PET-OMat-S (machine-learned potential) predicts that Cs2PbCdBr5Cl [P4/mmm] (remark: doubtful: the cell and its end members may not have kept one structure) has an alloy formation enthalpy from the P4/mmm parent compounds Cs2PbCdCl6 and Cs2PbCdBr6 of 12.71 meV/atom.